DFT results

r²SCAN run on GaRuCo₂C in #123 finished: electric field gradient (EFG) V_zz at cobalt nuclei = -4.21 ×10²¹ V/m², (V_xx − V_yy)/V_zz at the Co site = 0.54, magnitude of the Co quadrupole coupling constant = 42.7 MHz, highest-frequency Co NQR line = 8.88 MHz, electric field gradient (EFG) V_zz at ruthenium nuclei = -9.27 ×10²¹ V/m², (V_xx − V_yy)/V_zz at the Ru site = 0.00
r²SCAN+U run on NiP₂TeO₈ in #2 finished: electric field gradient (EFG) V_zz at nickel nuclei = -9.38 ×10²¹ V/m², (V_xx − V_yy)/V_zz at the Ni site = 0.18, magnitude of the Ni quadrupole coupling constant = 36.7 MHz, highest-frequency Ni NQR line = 18.5 MHz, electric field gradient (EFG) V_zz at tellurium nuclei = -39.0 ×10²¹ V/m², (V_xx − V_yy)/V_zz at the Te site = 0.14
r²SCAN+rVV10 run on Rb2LiAsI6 in I4 finished: electric field gradient (EFG) V_zz at rubidium nuclei = -1.61 ×10²¹ V/m², (V_xx − V_yy)/V_zz at the Rb site = 0.41, magnitude of the Rb quadrupole coupling constant = 5.21 MHz, highest-frequency Rb NQR line = 2.68 MHz, electric field gradient (EFG) V_zz at lithium nuclei = 0.03 ×10²¹ V/m², (V_xx − V_yy)/V_zz at the Li site = 0.00
r²SCAN run on CrHfB₄ in #65 finished: electric field gradient (EFG) V_zz at hafnium nuclei = -5.59 ×10²¹ V/m², (V_xx − V_yy)/V_zz at the Hf site = 0.11, magnitude of the Hf quadrupole coupling constant = 455 MHz, highest-frequency Hf NQR line = 97.4 MHz, electric field gradient (EFG) V_zz at chromium nuclei = 1.93 ×10²¹ V/m², (V_xx − V_yy)/V_zz at the Cr site = 0.57
r²SCAN+rVV10 run on C10H8N4S in P3221 finished: electric field gradient (EFG) V_zz at sulfur nuclei = 15.7 ×10²¹ V/m², (V_xx − V_yy)/V_zz at the S site = 0.40, magnitude of the S quadrupole coupling constant = 26.3 MHz, highest-frequency S NQR line = 13.5 MHz
r²SCAN run on AlPtLa in #189 finished: electric field gradient (EFG) V_zz at lanthanum nuclei = 12.2 ×10²¹ V/m², (V_xx − V_yy)/V_zz at the La site = 0.75, magnitude of the La quadrupole coupling constant = 60.7 MHz, highest-frequency La NQR line = 12.2 MHz, electric field gradient (EFG) V_zz at aluminum nuclei = -1.61 ×10²¹ V/m², (V_xx − V_yy)/V_zz at the Al site = 0.71
r²SCAN+U+rVV10 run on NiS₂O₈ in #12 finished: electric field gradient (EFG) V_zz at nickel nuclei = -3.50 ×10²¹ V/m², (V_xx − V_yy)/V_zz at the Ni site = 0.54, magnitude of the Ni quadrupole coupling constant = 13.7 MHz, highest-frequency Ni NQR line = 7.18 MHz, electric field gradient (EFG) V_zz at sulfur nuclei = -4.51 ×10²¹ V/m², (V_xx − V_yy)/V_zz at the S site = 0.12
r²SCAN+rVV10 run on FrAtCl₂ in #166 finished: electric field gradient (EFG) V_zz at francium nuclei = 6.45 ×10²¹ V/m², (V_xx − V_yy)/V_zz at the Fr site = 0.00, electric field gradient (EFG) V_zz at astatine nuclei = 395 ×10²¹ V/m², (V_xx − V_yy)/V_zz at the At site = 0.00, electric field gradient (EFG) V_zz at chlorine nuclei = 20.0 ×10²¹ V/m², (V_xx − V_yy)/V_zz at the Cl site = 0.00
r²SCAN+rVV10 run on PaPbRbS₄ in #74 finished: electric field gradient (EFG) V_zz at rubidium nuclei = -2.50 ×10²¹ V/m², (V_xx − V_yy)/V_zz at the Rb site = 0.73, magnitude of the Rb quadrupole coupling constant = 8.06 MHz, highest-frequency Rb NQR line = 4.37 MHz, electric field gradient (EFG) V_zz at lead nuclei = 13.1 ×10²¹ V/m², (V_xx − V_yy)/V_zz at the Pb site = 0.38
r²SCAN+rVV10 run on CsCaIBr2 in I4/mcm finished: electric field gradient (EFG) V_zz at bromine nuclei = 8.96 ×10²¹ V/m², (V_xx − V_yy)/V_zz at the Br site = 0.36, magnitude of the Br quadrupole coupling constant = 66.9 MHz, highest-frequency Br NQR line = 34.2 MHz
r²SCAN run on KCs₃F₄ in #65 finished: electric field gradient (EFG) V_zz at potassium nuclei = 0.88 ×10²¹ V/m², (V_xx − V_yy)/V_zz at the K site = 0.10, magnitude of the K quadrupole coupling constant = 1.28 MHz, highest-frequency K NQR line = 0.643 MHz
r²SCAN run on GaAu₅Eu in #119 finished: electric field gradient (EFG) V_zz at europium nuclei = -3.09 ×10²¹ V/m², (V_xx − V_yy)/V_zz at the Eu site = 0.00, magnitude of the Eu quadrupole coupling constant = 67.5 MHz, highest-frequency Eu NQR line = 20.2 MHz, electric field gradient (EFG) V_zz at gallium nuclei = -3.83 ×10²¹ V/m², (V_xx − V_yy)/V_zz at the Ga site = 0.00
r²SCAN run on Mg₄YCa₅ in #47 finished: electric field gradient (EFG) V_zz at yttrium nuclei = 3.11 ×10²¹ V/m², (V_xx − V_yy)/V_zz at the Y site = 0.24
r²SCAN+rVV10 run on GeS in #160 finished: electric field gradient (EFG) V_zz at germanium nuclei = -2.86 ×10²¹ V/m², (V_xx − V_yy)/V_zz at the Ge site = 0.00, magnitude of the Ge quadrupole coupling constant = 13.6 MHz, highest-frequency Ge NQR line = 2.26 MHz, electric field gradient (EFG) V_zz at sulfur nuclei = -2.17 ×10²¹ V/m², (V_xx − V_yy)/V_zz at the S site = 0.00
r²SCAN+U run on RaMn₃P₃O₁₂ in #74 finished: electric field gradient (EFG) V_zz at radium nuclei = 22.6 ×10²¹ V/m², (V_xx − V_yy)/V_zz at the Ra site = 0.08
r²SCAN run on Pt₃IrCa₂Ge₄ in #115 finished: electric field gradient (EFG) V_zz at calcium nuclei = 1.03 ×10²¹ V/m², (V_xx − V_yy)/V_zz at the Ca site = 0.25, magnitude of the Ca quadrupole coupling constant = 1.02 MHz, highest-frequency Ca NQR line = 0.216 MHz